r2SCAN predicts that Mg4CdS5 (I-4m2) has a magnetic moment per atom of 0.00 Bohr magnetons per atom.
HSE06+D3 predicts that orthorhombic boron nitride (No. 55) has a magnetic moment per atom of 0.00 Bohr magnetons per atom.
r2SCAN predicts that MgTa (P4/nmm) has a magnetic moment per atom of 0.00 Bohr magnetons per atom.
r2SCAN gives orthorhombic Mn$_{2}$GaB$_{2}$ (No. 65) a magnetic moment per atom of 0.00 Bohr magnetons per atom.
r2SCAN gives CaCuSnS2 (Pm) a magnetic moment per atom of 0.00 Bohr magnetons per atom.
r2SCANh predicts that monoclinic antimony(V) oxide (No. 15) has a magnetic moment per atom of 0.00 Bohr magnetons per atom.
r2SCAN+U predicts that CuMgV2O6 (P21/c) (remark: the magnetic order is undecided) has a magnetic moment per atom of 0.10 Bohr magnetons per atom.
r2SCAN predicts that trigonal ScGaO (No. 147) has a magnetic moment per atom of 0.00 Bohr magnetons per atom.
r2SCAN gives orthorhombic Zr$_{2}$WCrB$_{2}$N$_{2}$ (No. 38) a magnetic moment per atom of 0.00 Bohr magnetons per atom.
r2SCAN+U predicts that tetragonal Mn$_{2}$O(SO$_{4}$) (No. 141) has a magnetic moment per atom of 0.00 Bohr magnetons per atom.
r2SCAN+U gives cubic cobalt fluoride (No. 225) a magnetic moment per atom of 0.00 Bohr magnetons per atom.
r2SCAN predicts that monoclinic Ag$_{2}$GaAlO$_{4}$ (No. 12) has a magnetic moment per atom of 0.00 Bohr magnetons per atom.
r2SCAN predicts that MnCo2B (Immm) (remark: the magnetic order is undecided) has a magnetic moment per atom of 1.38 Bohr magnetons per atom.
r2SCAN predicts that LaZr2TiN5 (P21) has a magnetic moment per atom of 0.00 Bohr magnetons per atom.
r2SCAN gives Mg3Ru2In5 (Pmm2) a magnetic moment per atom of 0.00 Bohr magnetons per atom.
r2SCAN+rVV10 gives orthorhombic Cu$_{4}$OI$_{2}$ (No. 68) a magnetic moment per atom of 0.00 Bohr magnetons per atom.
r2SCAN predicts that Cu5ScO4 (P21/c) has a magnetic moment per atom of 0.00 Bohr magnetons per atom.
r2SCAN+U predicts that inverse spinel copper ferrite (No. 74) has a magnetic moment per atom of 0.14 Bohr magnetons per atom. When CuFe2O4 (spinel) is measured, the saturation moment per atom is 0.186 μB.
r2SCAN predicts that hexagonal W$_{7}$Si$_{3}$ (No. 194) has a magnetic moment per atom of 0.00 Bohr magnetons per atom.
r2SCAN gives Mg4SiN4 (Cmcm) a magnetic moment per atom of 0.00 Bohr magnetons per atom.
HSE06 gives monoclinic CuFeO(AsO$_{4}$) (No. 15) a magnetic moment per atom of 0.00 Bohr magnetons per atom.
r2SCAN gives triclinic Mg$_{3}$ScN$_{3}$ (No. 1) a magnetic moment per atom of 0.00 Bohr magnetons per atom.
r2SCAN gives monoclinic Zn$_{3}$Mo$_{2}$O$_{9}$ (No. 11) a magnetic moment per atom of 0.00 Bohr magnetons per atom.
r2SCAN gives rhombohedral MnAl$_{2}$B$_{6}$ (No. 166) a magnetic moment per atom of 0.00 Bohr magnetons per atom.
r2SCAN gives monoclinic ZnRu$_{2}$O$_{5}$ (No. 15) a magnetic moment per atom of 0.00 Bohr magnetons per atom.
r2SCAN+rVV10 predicts that triclinic Zn$_{2}$MnWS$_{6}$ (No. 1) (remark: the magnetic order is undecided) has a magnetic moment per atom of 0.16 Bohr magnetons per atom.
r2SCAN+rVV10 gives bismuth aluminum telluride (BiAl3Te6) (C2, no. 5) a magnetic moment per atom of 0.00 Bohr magnetons per atom.
r2SCAN predicts that orthorhombic FeNiB (No. 62) has a magnetic moment per atom of 0.93 Bohr magnetons per atom.
r2SCAN+rVV10 gives WO3 (P63) a magnetic moment per atom of 0.00 Bohr magnetons per atom.
r2SCAN gives Gd2Mg2O5 (Pnnm) a magnetic moment per atom of 0.00 Bohr magnetons per atom.
r2SCAN gives tetragonal NbVFeAl$_{5}$ (No. 107) (remark: the magnetic order is undecided) a magnetic moment per atom of 0.38 Bohr magnetons per atom.
r2SCAN predicts that orthorhombic Li$_{3}$Sc$_{5}$Ga$_{3}$H$_{5}$ (No. 44) has a magnetic moment per atom of 0.00 Bohr magnetons per atom.